DFT results

Formula	System	Method	Remark	Change in transition-state energy from the clean surface, with both energies relative to the gas [eV]
dissociation of adsorbed CH3OH into adsorbed CH3O and H on Rh(111) at an EtCp precoverage of 1.9 nm⁻²	cell cross-section 1.57 nm^2	rev-vdW-DF2	this method missed its lab check on clean surfaces' barriers; it binds differently on the clean surface; the clean surface's cell may differ in width	0.00